Computed values

compound, symmetry, system, theory, remark, result
SrCaSb, I4/mmm, "(100)-oriented surface, slab thickness = 9.7 Å", r2SCAN meta-GGA, -, mean nearest-neighbor separation 3.244 Å; slab thickness between the outermost nuclei 8.051 Å; separation of the closest pair of atoms 3.117 Å
Fe2Pt5Ni3, P4/mmm, "(110)-oriented surface, slab thickness = 7.6 Å", r2SCAN meta-GGA, -, mean nearest-neighbor separation 2.581 Å; slab thickness between the outermost nuclei 5.958 Å; separation of the closest pair of atoms 2.548 Å
CsMo3S3, P6_3/m, "(0001)-oriented surface, slab thickness = 6.6 Å", r2SCAN meta-GGA, -, mean nearest-neighbor separation 2.600 Å; slab thickness between the outermost nuclei 4.406 Å; separation of the closest pair of atoms 2.439 Å
Nb5W2, I4/mmm, "(100)-oriented surface, slab thickness = 6.4 Å", r2SCAN meta-GGA, -, mean nearest-neighbor separation 2.664 Å; slab thickness between the outermost nuclei 4.922 Å; separation of the closest pair of atoms 2.567 Å
MgLaPt4Al2, R-3m, "(11-20)-oriented surface, slab thickness = 6.4 Å", r2SCAN meta-GGA, -, mean nearest-neighbor separation 2.597 Å; slab thickness between the outermost nuclei 5.145 Å; separation of the closest pair of atoms 2.478 Å
MnIrCoAl, F-43m, "(110) surface, 4.1 Å film", DFT (PBEsol), -, mean nearest-neighbor separation 2.439 Å; slab thickness between the outermost nuclei 2.370 Å; separation of the closest pair of atoms 2.405 Å
BiInSe3, Pnma, "(010)-oriented surface, slab thickness = 8.2 Å", HSE06 hybrid DFT, -, mean nearest-neighbor separation 2.628 Å; slab thickness between the outermost nuclei 7.570 Å; separation of the closest pair of atoms 2.539 Å
TiBiSe2, P-6m2, "(11-20)-oriented surface, slab thickness = 5.2 Å", r2SCAN meta-GGA, -, mean nearest-neighbor separation 2.586 Å; slab thickness between the outermost nuclei 3.768 Å; separation of the closest pair of atoms 2.422 Å
manganese gallate, C2/m, "(110)-oriented surface, slab thickness = 8.6 Å", HSE06 hybrid DFT, not the ground state, mean nearest-neighbor separation 1.873 Å; slab thickness between the outermost nuclei 7.391 Å; separation of the closest pair of atoms 1.794 Å
ZnHfN2, R-3m, "(11-20)-oriented surface, slab thickness = 9.9 Å", HSE06 hybrid DFT, -, mean nearest-neighbor separation 1.876 Å; slab thickness between the outermost nuclei 8.560 Å; separation of the closest pair of atoms 1.806 Å
ordered InP0.25As0.5Sb0.25, I-42m, "(100)-oriented surface, slab thickness = 6.1 Å", r2SCAN meta-GGA, -, mean nearest-neighbor separation 2.716 Å; slab thickness between the outermost nuclei 4.182 Å; separation of the closest pair of atoms 2.605 Å
Co2GaGe2, P-3m1, "(0001)-oriented surface, slab thickness = 9.4 Å", r2SCAN meta-GGA, -, mean nearest-neighbor separation 2.375 Å; slab thickness between the outermost nuclei 7.942 Å; separation of the closest pair of atoms 2.352 Å
MnGa3, P4_2/mnm, "(100)-oriented surface, slab thickness = 6.2 Å", DFT (PBEsol), doubtful, mean nearest-neighbor separation 2.412 Å; slab thickness between the outermost nuclei 4.649 Å; separation of the closest pair of atoms 2.228 Å
IrRhNi2Al4, -, "(11-20) film, about 8 Å thick ({110} on the underlying cubic axes), with Co for the outermost Al", DFT (PBEsol), -, mean nearest-neighbor separation 2.437 Å; vertical distance between the top and bottom atoms 6.031 Å; substituent–host NN distance in the slab 2.439 Å
BaNiSi, -, "(001)-cut slab, thickness ≈ 8 Å, indices referred to the ordered cell, Pb substituted for the outermost Si", DFT (PBEsol), -, mean nearest-neighbor separation 2.582 Å; vertical distance between the top and bottom atoms 7.292 Å; substituent–host NN distance in the slab 2.527 Å
SrBi2O6, P-31m, "(11-20) surface, 5.6 Å film", r2SCAN meta-GGA, -, mean nearest-neighbor separation 2.085 Å; slab thickness between the outermost nuclei 4.768 Å; separation of the closest pair of atoms 1.955 Å